Crystal, Space group, System, Method, Remark, Result
triclinic MnSeSN3Cl2, "P-1, no. 2", -, rev-vdW-DF2, -, hole mass (harmonic mean over directions) 1.908 m_e; largest spin moment on one atom 2.059 μB
CH3F2NOS, P-1, at 2 GPa, HSE06+D3(BJ), doubtful, hole mass (harmonic mean over directions) 4.961 m_e
alpha-PbO2-type SnO2, "Pbcn, no. 60", -, SCAN, doubtful, hole mass (harmonic mean over directions) 2.263 m_e
double perovskite LiLa2NbO6, -, +0.5% uniaxial deformation along [001], r²SCAN, doubtful, hole mass (harmonic mean over directions) 2.442 m_e
cubic NiZnSi6N6, "Fm-3m, no. 225", -, r²SCAN, -, hole mass (harmonic mean over directions) 0.749 m_e
tetragonal Na2ZnF4, "I4/mmm, no. 139", -, SG4, -, hole mass (harmonic mean over directions) 1.223 m_e
tetragonal Rb2NaNbO4, "I-42m, no. 121", -, PBEsol, doubtful, hole mass (harmonic mean over directions) 2.619 m_e
cubic Ne, "Im-3m, no. 229", (001) in-plane biaxial strain of +3%, rVV10, doubtful: two programs disagree under rVV10, hole mass (harmonic mean over directions) 5.336 m_e
MoCl6, P-31m, at 2 GPa, TASK, doubtful, hole mass (harmonic mean over directions) 1.748 m_e
SrHOI, P63mc, -, PBEsol, -, hole mass (harmonic mean over directions) 0.804 m_e
monoclinic C5FeO5, "C2/c, no. 15", (001) in-plane biaxial strain of -2%, LDA, doubtful, hole mass (harmonic mean over directions) 6.088 m_e
trigonal CdB2O3F2, "P31m, no. 157", -, SCAN+rVV10, -, hole mass (harmonic mean over directions) 1.746 m_e
monoclinic C8H2Cl4O4, "C2/m, no. 12", at a pressure of 4.5 GPa, r2SCAN+rVV10, doubtful, hole mass (harmonic mean over directions) 3.094 m_e
K2BaTa2O7, I4/mmm, -, PBEsol, -, hole mass (harmonic mean over directions) 1.645 m_e; shear modulus (Hill average) 60.02 GPa; Young's modulus (Hill average) 151.7 GPa; elastic constant C11 296.6 GPa; elastic constant C12 56.60 GPa
tetragonal Ga5As2P3, "I-4m2, no. 119", -, PBEsol, -, hole mass (harmonic mean over directions) 0.171 m_e
tetragonal SrCuSeF, "P4/nmm, no. 129", -, PBEsol+D3(BJ), doubtful, hole mass (harmonic mean over directions) 0.607 m_e
orthorhombic TiGeO4, "Cmmm, no. 65", -, LDA, -, hole mass (harmonic mean over directions) 1.625 m_e
RuInF6, R-3m, -, r²SCAN, not the ground state; doubtful: the gap is so narrow that the bands may be inverted, hole mass (harmonic mean over directions) 0.281 m_e
monoclinic Cd2Hg2S3Se, "Pm, no. 6", -, r²SCAN, doubtful, hole mass (harmonic mean over directions) 0.143 m_e
rhombohedral K2InBiI6, "R3, no. 146", -, r²SCAN, -, hole mass (harmonic mean over directions) 0.240 m_e
tetragonal NaLaTi2O6, "P4/mmm, no. 123", -, PBEsol, doubtful, hole mass (harmonic mean over directions) 1.219 m_e
CdAuF5, P-1, -, PBEsol, -, hole mass (harmonic mean over directions) 1.966 m_e; shear modulus (Hill average) 11.95 GPa; Young's modulus (Hill average) 30.62 GPa; Poisson's ratio (Hill average) 0.281; longitudinal speed of sound in a polycrystal 2.602 km/s
ScSb3Se4Te2, -, sheet, LDA, -, hole mass (harmonic mean over directions) 0.686 m_e
monoclinic GeClBr, "C2/m, no. 12", -, r2SCAN+rVV10, -, hole mass (harmonic mean over directions) 1.716 m_e
monoclinic C4H4N8, "P21/c, no. 14", at a pressure of 4 GPa, HISS, doubtful, hole mass (harmonic mean over directions) 2.291 m_e
tetragonal Y2Pt2O5, "P42/m, no. 84", -, PBEsol, doubtful, hole mass (harmonic mean over directions) 6.601 m_e
rhombohedral MgZnSeTe, "R3m, no. 160", -, PBEsol, -, hole mass (harmonic mean over directions) 0.286 m_e; shear modulus (Hill average) 17.35 GPa; Young's modulus (Hill average) 46.26 GPa; elastic constant C11 70.69 GPa; elastic constant C12 31.37 GPa
monoclinic SiO2, "P21, no. 4", shear strain of +4.5% between the [100] and [010] directions, PBEsol, -, hole mass (harmonic mean over directions) 2.319 m_e; energy relative to the unstrained cell 2.239 meV/atom; shear stress 1.032 GPa
monoclinic AuInGeSe2S2, "C2, no. 5", +1.6% uniaxial deformation along [100], LDA, doubtful, hole mass (harmonic mean over directions) 1.247 m_e
tetragonal BaCrO4, "I41/a, no. 88", -0.5% uniaxial deformation along [100], PBEsol, doubtful, hole mass (harmonic mean over directions) 2.320 m_e
rhombohedral In2Al3P5, "R3m, no. 160", (10-10) in-plane biaxial strain of -1.5%, r²SCAN, -, "hole mass (harmonic mean over directions) 0.349 m_e; energy relative to the unstrained cell 5.191 meV/atom; mean in-plane stress, positive in tension -2.483 GPa"
HfO3, Cmcm, +0.5% biaxial strain in the (010) plane, optB88-vdW, doubtful, hole mass (harmonic mean over directions) 3.211 m_e